Computed values

crystal	symmetry	theory	result
Ce2NI3	C2/m, No. 12	r2SCAN+rVV10	single-layer thickness (outermost atoms, center to center) 6.47 Å; bulk interlayer spacing 8.91 Å; d_min (interlayer, atom to atom) 3.97 Å
Pb2CdO2Cl2	C2/m, No. 12	r2SCAN+rVV10	single-layer thickness (outermost atoms, center to center) 3.74 Å; bulk interlayer spacing 6.40 Å; d_min (interlayer, atom to atom) 3.55 Å
CuClF	Pmmn, No. 59	r2SCAN+rVV10	single-layer thickness (outermost atoms, center to center) 5.28 Å; bulk interlayer spacing 7.75 Å; d_min (interlayer, atom to atom) 3.62 Å
Ba2ZnGa intermetallic	R3m, No. 160	r2SCAN+rVV10	single-layer thickness (outermost atoms, center to center) 4.21 Å; strain ε of the layer when freed from the bulk 1.8 %; bulk interlayer spacing 8.66 Å; d_min (interlayer, atom to atom) 4.96 Å
niobium telluride (NbTe2)	P-3m1, No. 164	r2SCAN+rVV10	single-layer thickness (outermost atoms, center to center) 3.65 Å; strain ε of the layer when freed from the bulk -0.2 %; bulk interlayer spacing 6.90 Å; d_min (interlayer, atom to atom) 3.90 Å
CoSeO3·H2O	P21/c, No. 14	r2SCAN+U+rVV10	single-layer thickness (outermost atoms, center to center) 3.88 Å; bulk interlayer spacing 6.39 Å; d_min (interlayer, atom to atom) 3.03 Å
Mg2SeBr2	R-3m, No. 166	r2SCAN+rVV10	single-layer thickness (outermost atoms, center to center) 6.15 Å; strain ε of the layer when freed from the bulk 0.0 %; bulk interlayer spacing 9.39 Å; d_min (interlayer, atom to atom) 3.93 Å
ordered ReTe0.5Se0.5S	P-1, No. 2	r2SCAN+rVV10	single-layer thickness (outermost atoms, center to center) 3.51 Å; strain ε of the layer when freed from the bulk -0.1 %; bulk interlayer spacing 6.39 Å; d_min (interlayer, atom to atom) 3.65 Å